First-principles data

PBEsol ΔSCF on r²SCAN+rVV10 geometries run on clean Ru(0001) surface, S atom (in C6H5S; bonded to C, and to 2 Ru of the surface) of reacted PhSH (split into C6H5S (on Ru) and H (on Ru)), adsorption density 0.99 nm⁻² (remark: not checked against measurements; other products may be lower) finished: core-level S 2p3/2 binding-energy shift (relative to S bonded to H and C in gaseous PhSH, after adding the adsorbate-free surface's work function) = -1.74 eV